First-principles data

crystal  symmetry  theory  remark  electron effective mass [mₑ]
YRhF₆  R3̄  rev-vdW-DF2  doubtful: it relaxed to a cell whose proportions differ from the given one's by over 8%  2.01
Zn5S4Te  I-4m2  rev-vdW-DF2  -  0.13
CaMg₅P₄  P3̄m1  r2SCAN meta-GGA  -  0.46
Hg₄Zn₄Se₃S₅  P1  r2SCAN meta-GGA  -  0.09
HgTlInSnBr4  Cm  HSEsol  -  0.31
Al₃PAsSb  Imm2  rSCAN  doubtful  0.34
Al₈As₇Sb  P4̄m2  r2SCAN meta-GGA  -  0.25
LuScAs₂O₈  I4̄m2  DFT-LDA  -  0.48
Ba2Ag2AsSb  P-6m2  HSE06 hybrid DFT  -  0.07
Cu₂InAlS₂Se₂  P1  DFT (PBEsol)  -  0.10
Zn₂HfO₄  Cmmm  MS2  -  0.30
Li₅PS  P4/mmm  DFT-LDA  -  0.51